DFT results

Sr2WO5 [Pnma]
functional: an estimate of the branch point (r²SCAN+rVV10)
remark: by a rule for s and p bands
EBP − E_VBM: 1.99 eV